Q: What does PBE0-D3(BJ)/SMD//B3LYP-D4 give for the aqueous cleavage of the Si-Si bond of SiH2(OH)-SiH2PH2 (a cluster model of phosphorus-doped silicon) by HF (plus 3 explicit H2O, etchant conc. 1 M, proceeding associatively) (remark: this method missed its lab check)?
A: The free energy of the pre-reaction complex with respect to the isolated reactants at 25 °C is 17.7 kJ mol⁻¹, the Gibbs free energy of the first transition state (Si-F bond formation and H transfer) relative to the separated reactants at 25 °C is 61.2 kJ mol⁻¹, the free energy of the adduct intermediate relative to the isolated reactants at 25 °C is 50.9 kJ mol⁻¹, the ΔG(TS2) vs. separated reactants (Si–Si cleavage, 2 H transfers, 25 °C) is 85.1 kJ mol⁻¹ and the ΔGPC relative to isolated reactants (T = 25 °C) is -75.4 kJ mol⁻¹.

Task: estimate the PBE0-D3(BJ) result for the gas-phase reaction Li(mmp) → Li + mmp (mmp: 1-methoxy-2-methyl-2-propoxo).
Answer: shortest Li-O bond length to the leaving ligand in the reactant 1.695 angstrom, longest lithium-oxygen distance to the departing ligand in the reactant 1.906 angstrom, total WMBO to the leaving ligand 0.28, Bader fragment charge of the leaving ligand before dissociation -0.91 e and vertical electronic dissociation energy (unrelaxed fragments) 421 kJ mol⁻¹

Q: What does r2SCAN+rVV10 give for a substrate-free HfO2 film with a thickness of 8 cation layers, cut parallel to the (101) plane of the polar Pca21 crystal (1×2 slab, polar c axis, 1 added F⁻ at the positive face and as many F on O sites at the negative face per 73 Å² cell) (remark: the same calculation in HSE06 missed its lab check; the k-mesh can miss a band edge)?
A: The bulk-referenced ionization potential of the positively polarized surface is 6.43 eV and the bulk-referenced ionization potential of the negatively polarized surface is 7.91 eV.

Task: estimate the r2SCAN on r2SCAN+rVV10 geometries result for the reaction Si-O + HF → Si-F + H-O of one molecule with one Si-O bond in amorphous Si40O70 (SiOₓ, x = 1.75) (scission of a representative 1.62 Å bond, with 4 O around the attacked silicon and 2 Si subtending 125° at the leaving oxygen) (remark: not checked against measurements; the glass is a bond-switching model).
Answer: pre-reaction complex (PRC) formation energy from the free gas molecule and the empty glass host -0.34 eV

Q: What does r2SCAN ΔSCF give for an O atom (neighbours Zn at 1.97 Å (which has 4 O), Zn at 1.97 Å (4 O), Zn at 2.05 Å (4 O), In at 2.20 Å (6 O)) in a-InGaZnO4 (cooling rate 270 K/ps) (pristine, quenched model 4) (remark: not checked against measurements; a learned potential made the glass)?
A: The ΔEB(O 1s) with respect to the pristine-film O average is -0.10 eV.

Q: What does r2SCAN+rVV10 give for C on B's site beside C on N's site in free-standing monolayer h-BN (remark: not checked against measurements)?
A: The Eb for neutral pair from neutral constituents (positive if bound) is 4.00 eV.

Q: What does PBEsol give for Rh/Rh(111), single adatom at a B-type step with alternating Rh and Sn edge atoms (remark: the same calculation in r2SCAN+rVV10 missed its lab check on metal adatoms; the added element's arrangement is assumed; one such structure, met by chance)?
A: The adsorption energy referenced to the free atom, for the incorporated or reconstructed state is -6.444 eV.

Task: estimate the r2SCAN+rVV10 result for initially bare Au(100), after adsorbing 0.7 Br per nm² (1.34 nm² cell) (remark: from a provisional projection).
Answer: mean ICOHP of the intact Au–Au back bonds before modification, for surface Au bonded to 1 Br of the added atoms -0.71 eV and mean ICOHP per intact Au–Au back bond in the modified surface, surface Au carrying 1 added Br -0.64 eV